Calculated properties

crystal; system; method; remark; result
bare Cu(111) slab; "reaction [C5H9O2]* + HfCl4 → Cl* + [C5H9O2]HfCl3* at a full inhibitor layer of pivalic acid (bound by tBuCOOH → C5H9O2* + ½ H2; 3.4 per nm²), supercell area 1.48 nm², p_gas = 10 Pa"; transition-state theory on r²SCAN+rVV10; "not checked against measurements; from a constrained structure, not a true saddle; the top may be a constrained point on the way into the layer; with estimated vibrations"; "log10 of the forward prefactor in s⁻¹ at 250 °C, with the adsorbed state as the initial state 12.7; base-10 logarithm of the unimolecular rate constant from the adsorbed state in s⁻¹ at 250 °C 8.0; log10 of the gross forward rate per site in s⁻¹ at 250 °C, not corrected for the reverse reaction -2.1"
amorphous HfO₂ with no terminating surface groups; "reaction [C2H6N]* + Ru(tmm)(CO)3 → [C2H6N]Ru(tmm)(CO)2* + CO (Ru(tmm)(CO)3 = tricarbonyl(trimethylenemethane)ruthenium) at a full inhibitor layer of (dimethylamino)trimethylsilane (bound by SiMe3(NMe2) → SiC3H9* + C2H6N*; 0.8 per nm²), supercell area 1.19 nm², p_gas = 10 Pa"; transition-state theory on r²SCAN+rVV10; "not checked against measurements; an unconfirmed saddle; one patch of a glass that a learned potential made; with estimated vibrations"; "log10 of the forward prefactor in s⁻¹ at 250 °C, with the adsorbed state as the initial state 13.1; base-10 logarithm of the unimolecular rate constant from the adsorbed state in s⁻¹ at 250 °C -9.9"